1. hexagonal chromium disilicide, point defect Y(Cr), 16.7% Y: HSE06 hybrid DFT calculated E_LUMO − E_HOMO 0.000 eV
2. tetragonal GaAl4Sb5 [I-4m2, #119]: DFT (PBEsol) K0 53 GPa
3. rhombohedral Ti3W3Al2 [R32, #155]: r2SCAN+SOC average DOS within approximately ±0.4 eV of the Fermi level 0.958 states/eV per atom
4. LaVO4 [I41/a], (001) surface, 11.9 Å film: HSE06 hybrid DFT nearest-neighbor distance averaged over all atoms 1.826 Å, film thickness measured between the outermost atomic centers 10.68 Å, closest atom–atom distance 1.671 Å
5. monoclinic Mg5CdHg2Se8 [Cm, #8]: r2SCAN meta-GGA harmonic mean of the directional hole effective masses 0.325 m0, alloy formation enthalpy from the R3m parent compounds Cd3HgSe4 and Mg3HgSe4 0.390 meV atom⁻¹
6. cubic LiPd2 [Fd-3m, #227], neutral point defect Pd(Li), 24-atom cell: WC average DOS within approximately ±0.4 eV of the Fermi level 0.625 states/eV per atom
7. tetragonal Mg5LaY2 [I4/mmm, #139], neutral point defect V(Y), 40-atom cell, from the pure elements: HSE06 hybrid DFT (remark: doubtful: it includes the strain energy of another functional's geometry) defect formation enthalpy ΔHf 1.5 eV
8. K2PdS2 [Cmc21]: DFT (PBEsol) volume 24 Å³/atom
9. rhombohedral La2BiTe [R-3m, #166]: r2SCAN+D4 formation energy from the elements -1.6 eV per atom
10. CaRuCuSi2, slab cut parallel to the (100) plane, about 8 Å thick, with La for the outermost Ca: MGGAC work function 3.7 eV
11. hexagonal GaAl2As3(10-10) surface [P63mc, #186], 10.4 Å film: HSE06 hybrid DFT valence band maximum below the vacuum level 5.6 eV
12. tetragonal Pd3Al [I4/mcm, #140]: PET-OMat-S (machine-learned potential) modulus of rigidity (Hill average) 45.02 GPa, polycrystalline Young's modulus (Hill) 123.2 GPa, C11 250.8 GPa, C12 86.57 GPa, C13 128.1 GPa, C33 220.4 GPa
13. cubic MgIn7 [Fm-3m, #225], point defect Al(Mg), 1 in 4: DFT (PBEsol) (remark: doubtful) average DOS within approximately ±0.4 eV of the Fermi level 0.525 states/eV per atom
14. pyrite-type PbO2 [Pa-3], Bi substituting for Pb, 1 in 16: DFT (PBEsol) (remark: doubtful) energy of substitution -1.0 eV
15. tetragonal TiMoN [P4/nmm, #129]: PET-MAD-S 1.6 (machine-learned potential) volume 12 Å³/atom
16. tetragonal Zr2Ni2InSb [I-42d, #122]: DFT (PBEsol) (remark: doubtful) conduction-band effective mass 0.49 m0